{"compound": "adsorbate-free Si(111) (2×2) surface with adatoms and rest atoms", "system": "B atom (in BCl2; bonded to 2 Cl, and to Si of the surface) of reacted BCl3 (split into BCl2 (on Si) and Cl (on Si)), coverage 0.65 per nm²", "method": "HSE06 ΔSCF on r2SCAN+rVV10 geometries", "remark": "its lab check passed, but had no case like this; the real surface's full reconstruction is left out; other products may be lower; less sure, as electrons probably drifted into a level that the hole pulls down", "core-level B 1s binding energy (from the vacuum level of the adsorbate-free surface, calibrated to one measured line) [eV]": 195.82}
{"compound": "ZnO(0001) (wurtzite, hydroxylated, 5.6 bridging OH/nm²)", "system": "B atom (in B2H6; bonded to 4 H) of reacted B2H6 (rearranged), coverage 0.92 per nm²", "method": "HSE06 ΔSCF on r2SCAN+rVV10 geometries", "remark": "its lab check passed, but had no case like this; the slab has an unscreened polarization field; the slab's own field lowers the top's lines by roughly 0.2 eV against the substrate's; other products may be lower", "core-level B 1s binding energy (from the vacuum level of the adsorbate-free surface, calibrated to one measured line) [eV]": 191.85}
{"compound": "pristine GaAs (110) facet", "system": "B atom (bonded to 3 F, and to As of the surface) of intact adsorbed BF3, coverage 0.74 per nm²", "method": "HSE06 ΔSCF on r2SCAN+rVV10 geometries", "remark": "its lab check passed, but had no case like this", "core-level B 1s binding energy (from the vacuum level of the adsorbate-free surface, calibrated to one measured line) [eV]": 198.06}
{"compound": "amorphous Si3N4 with surface densities of 4.3 F per nm² and 4.3 NH per nm²", "system": "B atom (bonded to 3 Cl, and to N of the surface) of intact adsorbed BCl3, coverage 0.86 per nm²", "method": "HSE06 ΔSCF on r2SCAN+rVV10 geometries", "remark": "its lab check passed, but had no case like this; one small patch, and a learned potential made the glass; the surface is metastable, as it has a lower form", "core-level B 1s binding energy (from the vacuum level of the adsorbate-free surface, calibrated to one measured line) [eV]": 197.08}